First-principles data

Task: estimate the r2SCAN+U result for Sr₃NiO₄ [Pmmm].
Answer: magnetic moment 0.00 Bohr magnetons per atom

Task: estimate the r²SCAN result for Si8H3Br3 [P63].
Answer: magnetic moment 0.00 Bohr magnetons per atom

Q: What does PET-OMAD, anharmonic (SCPH), on a structure that the potential relaxed and DFT didn't give for Sr₃Bi₂As₂ [Fdd2] (temperature: 300)?
A: The static frequency of the softest supercell mode at 300 K from SCPH with an MLIP is 8 cm⁻¹, the static-limit frequency of the lowest-lying mode that doubles the unit cell, from SCPH at 300 K with a machine-learned force field is 8 cm⁻¹, the static-limit frequency of the softest q = 0 optical phonon (if polar) at 300 K from SCPH with a machine-learned force field is 24 cm⁻¹, the σ^A (300 K, SCPH, MLIP, incl. zero-point motion) is 0.33, the vibrational contribution to the free energy at 300 K by SCPH with a machine-learned force field (MLFF) is -68.6 meV per atom and the SCPH stabilisation temperature with a machine-learned force field is 0.0 K.

Task: estimate the r²SCAN result for MgBe₂Se₃ [Cc].
Answer: shear modulus 36 GPa and elastic modulus 91 GPa

Task: estimate the strained cells' levels (r2SCAN, without spin-orbit coupling) result for half-Heusler NbCoGe (temperature: 300, bands: hse06, carriers: holes, doping: 19).
Answer: hole deformation potential 1.4 eV

Q: What does r²SCAN give for Sn2GeSi [P63mc]?
A: The bulk elastic modulus is 59 GPa.

Q: What does Boltzmann equation in PET-OMat, on a structure that the potential relaxed and DFT didn't give for PbCoSiO₄ [P6₃] (temperature: 300)?
A: The average κL at 300 K (MLIP, BTE) is 0.59 W/(m·K), the maximum directional lattice thermal conductivity κ_lat at T = 300 K (BTE with MLIP force constants) is 0.68 W/(m·K), the κL along the lowest-κ direction at 300 K (MLIP, BTE) is 0.54 W/(m·K), the lattice thermal conductivity anisotropy ratio κ_max/κ_min at 300 K (BTE, machine-learned potential) is 1.25, the isotopically pure mean κL at 300 K (MLIP, BTE) is 0.59 W/(m·K) and the mean ratio of phonon linewidth to phonon frequency at 300 K from the Boltzmann equation with MLIP force constants is 7.79 %.

Q: What does r²SCAN give for Be₃Sn₂P₄Se [Cmc2₁]?
A: The magnetic moment is 0.00 Bohr magnetons per atom.

Q: What does r²SCAN give for AlTi7N8 [P4/mmm]?
A: The formation energy per atom is -1.85 eV per atom.

Q: What does r2SCAN+rVV10 give for Ta₂AgB₃ [Pmmn]?
A: The formation energy per atom is -0.59 eV per atom.

Q: What does r²SCAN give for KNbMo₂Si₆N₁₂ [P6₃/mcm]?
A: The calculated density is 4.15 g/cm^3, the decomposition energy (negative if stable) is -31 meV per atom and the atomisation energy per atom is 5.89 eV per atom.

Q: What does G0W0 with spin-orbit coupling give for Sr₄BeSi₃B₂O₁₄ [P1]?
A: The calculated VBM–CBM gap is 7.80 eV.

Task: estimate the r²SCAN result for the (130) surface of TlBaLaSc2Se2S4 [Cc].
Answer: γ_surf 0.51 J m-2

Task: estimate the r²SCAN result for BeInCl₂ [P-4m2].
Answer: calculated VBM–CBM gap 0.00 eV

Q: What does r2SCAN+rVV10 give for Ba₃LaZr₂Ti₂N₈ [P4mm]?
A: The spectral width of the transparent region above the lowest plasmon frequency is 0.05 eV, the hyperbolic window width ΔE is 0.14 eV, the CIE 1976 a,b chroma is 6, the CIE L* is 56, the color coordinate a* is -3 and the CIE b* is -5.

Task: estimate the r²SCAN result for MgAl₂SiAs₄ [I-4].
Answer: calculated density 3.64 g/cm^3, decomposition energy (negative if stable) 34 meV per atom and atomisation energy per atom 3.62 eV per atom